Computed values

hydroxylated α-Al2O3(0001), with 15.3 bridging OH per nm², C atom (bonded to 3 H and C; one of 4 alike) of intact adsorbed Ti(OEt)4, coverage 0.73 per nm² by r²SCAN+rVV10 => bond length C-H 1.09 Å, bond length C-C 1.52 Å, height above the adsorbate-free surface's top heavy atom 3.4 Å
amorphous ZrF4 model, reaction Zr(py)* + pyridine(g) → Zr(py)2* (py = pyridine) at a top Zr atom (originally bonded to 6 F), 1.39 nm² surface cell by r²SCAN+rVV10 (remark: not checked against measurements; one site of one small amorphous model) => reaction energy of the ligand's uptake -1.53 eV
gaseous ZrCp, name: (cyclopentadienyl)zirconium by G0W0@ωB97X-D3(BJ)//ωB97X-D3(BJ) (remark: not checked against measurements; a ground state's spin is unsure) => binding energy of occupied level 7 (counted from the highest, with levels of like energy grouped) 13.7 eV, binding energy of occupied level 8 (counted from the highest, with levels of like energy grouped) 17.4 eV, binding energy of occupied level 9 (counted from the highest, with levels of like energy grouped) 17.9 eV, binding energy of occupied level 10 (counted from the highest, with levels of like energy grouped) 22.3 eV, binding energy of occupied level 11 (counted from the highest, with levels of like energy grouped) 26.6 eV, binding energy of occupied level 12 (counted from the highest, with levels of like energy grouped) 33.8 eV
bare m-HfO2(-111) surface, one impact of a neutral 25 eV Ar atom, impact at θi = 30°, aimed 1.97 Å off O lying 1.0 Å below the top and 0.48 Å off Hf lying 1.5 Å below the top, slab held at 0 K, at the moment of strongest force on the projectile by r²SCAN+rVV10 on r²SCAN geometries (remark: not checked against measurements; one trajectory, not a mean) => potential energy (relative to the slab at rest and the projectile far away) 17.27 eV
the reaction Rh(hfac)(CO)2* → Rh(hfac)(CO)* + CO* on Rh(111) precovered with 23.5 B per nm², 1.57 nm² cell, hfac: hexafluoroacetylacetonate by harmonic transition-state theory on rev-vdW-DF2 (remark: this method missed its lab check on clean surfaces' barriers; the surface itself rearranges; the layer has a lower arrangement that the search missed; the barrier may be too high, as the path starts above the reactants' lowest state; the search may have missed a lower arrangement of the layer; may be too fast, as any rise to the separated fragments isn't counted) => log10 of the forward rate constant in s⁻¹ (200 °C) 6.4, log10 of the forward rate constant in s⁻¹ (300 °C) 7.5, log10 of the forward rate constant in s⁻¹ (400 °C) 8.2
gaseous NbF4(OtBu), name: (tert-butoxo)tetrafluoroniobium by binary-encounter-Bethe (BEB) theory on Hartree-Fock orbitals with an ωB97M-V threshold (remark: not checked against measurements) => electron-impact ionization rate coefficient (Maxwellian electrons, kT = 2 eV) 9.6e-17 m³/s, electron-impact ionization rate coefficient (Maxwellian electrons, kT = 3 eV) 1.2e-15 m³/s, electron-impact ionization rate coefficient (Maxwellian electrons, kT = 5 eV) 1.1e-14 m³/s, electron-impact ionization rate coefficient (Maxwellian electrons, kT = 10 eV) 8.3e-14 m³/s
gas-phase dissociation Ru(CO)2(tBu-dad)⁺ → Ru(CO)(tBu-dad) + CO⁺, tBu-dad: 1,4-di-tert-butyl-1,4-diazabutadiene by ωB97M-V//ωB97X-D3(BJ) (remark: not checked against measurements; a ground state's spin is unsure) => dissociation energy at 0 K 10.46 eV
cubic diamond (C), Li substitutional (Li_C), charge 0, spin 3/2, about C3v symmetry, nucleus: C with 4 C at 1.53 to 1.55 Å, 5.3 Å from the atom with the most spin, mean of 3 alike by r²SCAN on HSE06 geometries (remark: in a test radical the isotropic part was over 25% off the all-electron value) => isotropic ¹³C hyperfine coupling a 9.16 MHz, axial ¹³C hyperfine coupling b (A∥ = a + 2b) 1.72 MHz
reaction Al(acac)* → Al* + acac* on Al/Cu-terminated θ-CuAl2(101), acac: acetylacetonate by harmonic transition-state theory on optB88-vdW//rev-vdW-DF2 (remark: the same calculation in rev-vdW-DF2 missed its lab check on barriers; DFT didn't follow the whole path) => log10 of the forward rate constant in s⁻¹ (200 °C) 6.3, log10 of the forward rate constant in s⁻¹ (300 °C) 7.6, log10 of the forward rate constant in s⁻¹ (400 °C) 8.6, log10 of the backward rate constant in s⁻¹ (300 °C, per site at unit coverages) 8.0
clean Ru(0001) surface after addition of 5.3 O/nm², recoil ejection of Ru from the surface, Ru kicked along the outward surface normal with 11.19 eV, bonded by 9 Ru-Ru and 2 Ru-O bonds, 1.21 Å beneath the topmost atom, 0.76 nm² supercell, T = 0 K, single trajectory by r²SCAN molecular dynamics => kinetic energy of the Ru along the normal (at 13.1 fs) 9.17 eV, kinetic energy of the Ru along the normal (at 24.27 fs) 7.64 eV, kinetic energy of the Ru along the normal (at 38.78 fs) 6.61 eV, kinetic energy of the Ru along the normal (at 51.82 fs) 5.58 eV, kinetic energy of the Ru along the normal (at 69.2 fs) 4.24 eV, kinetic energy of the Ru along the normal (at 87.2 fs) 3.10 eV
amorphous gallium-zinc oxide (1:2 Ga:Zn), O atom (bonded to 2 Ga and 1 Zn at 1.82 to 1.95 Å), pristine structure from quench run 3 by r²SCAN with semicore states (remark: such values missed their lab check; a learned potential made the glass) => quadrupole coupling C_Q of ¹⁷O 4.85 MHz
a regular Si atom (as a self-trapping site) near the interface of SiO2 on Si(001) (model 4), 2.9 Å into the amorphous SiO2 from interface 1, at a site bonded to 4 O, Fermi level at the VBM of Si by HISS (remark: one site in one model; not checked against measurements) => formation energy from the neutral site as built (charge 0) 0.00 eV